Simulation summary

With r²SCAN, we obtain for a (112) slab of Ag₂LaSi₂ (I4/mmm, No. 139) (top layer Si, then LaAg₂) an electron work function of 4.0 eV.
Calculations on a (105) slab of ordered CaSe₀.₈S₀.₂ (Immm, No. 71) (top layer Ca₅Se₄S, then Ca₅Se₄S) with r2SCAN+rVV10 yield a displacement of surface calcium atoms away from the middle of the slab of -0.08 Å, a displacement of surface selenium atoms away from the middle of the slab of 0.07 Å and a displacement of surface sulfur atoms away from the middle of the slab of -0.05 Å.
With r²SCAN, we obtain for a neutral Pd vacancy in Mn3Pd5 (Cmmm) (site 2b at 0.5 0 0, Pd-rich) a defect formation energy of 1.6 eV.
Calculations on a (10-1) slab of ordered AuIn₀.₅Ga₀.₅ (P2₁/m, No. 11) (top layer a half layer of Ga, then Au) with r²SCAN yield an azimuthally averaged tensile surface stress of 0.0 N/m.
Calculations on a neutral O vacancy defect (v_O) in sarcopside-type nickel orthophosphate (site 4e at 0.45 0.7 0.83, O-rich) with r2SCAN+U yield a defect formation energy of 4.9 eV.
With r2SCAN with HSE06 band edges, we obtain for a vanadium dopant on a Sn site in kesterite SnBeCu₂Se₄ (in the growth that favours it most) a formation energy at the VBM for charge state +1 of 0.99 eV, a formation energy at the VBM for charge state 0 of 1.15 eV and a formation energy at the VBM for charge state -1 of 1.84 eV.
With r²SCAN, we obtain for a neutral B vacancy defect (v_B) in Zn₄B₆O₁₃ (I-43m, No. 217) (B-rich) a defect formation energy of 11.2 eV.
Calculations on a Li dopant on a Zn site (Li_Zn) in zincblende zinc(II) sulfide (F-43m, No. 216) with r2SCAN with HSE06 band edges (remark: further charges may be stable) yield a number of unpaired electrons in the 0 charge state of 1 and a number of unpaired electrons in the -1 charge state of 0.00.
Calculations on the C-vacancy pair (C_B–v_N) in hexagonal boron nitride with PBE0 (remark: C_B–v_N can rearrange into a lower defect) yield a (2+/+) level relative to the valence band maximum of 1.39 eV, a (+/0) level relative to the valence band maximum of 2.77 eV and a (0/2-) level relative to the valence band maximum of 4.29 eV.
With r²SCAN, we obtain for a (111) slab of perovskite NiLiH₃ (top layer a half layer of Ni, then LiH₃) a γ_surf of 1.3 J m-2.
With HSE06, we obtain for an O vacancy defect (v_O) in beta-anhydrous magnesium sulfate (site 8d at 0.12 0.07 0.34) (remark: further charges may be stable) a (2+/0) level relative to the valence band maximum of 2.02 eV and a (2+/0) level's depth below the conduction band minimum of 5.82 eV.
With r2SCAN with HSE06 band edges, we obtain for a Si vacancy defect (v_Si) in ordered CdSn₀.₅Si₀.₅P₂ (I-4, No. 82) (in the growth that favours it most) a formation energy at the VBM for charge state +4 of 1.44 eV, a formation energy at the VBM for charge state +3 of 1.41 eV, a formation energy at the VBM for charge state +2 of 0.90 eV, a formation energy at the VBM for charge state +1 of 1.06 eV, a formation energy at the VBM for charge state 0 of 1.53 eV and a formation energy at the VBM for charge state -1 of 3.25 eV.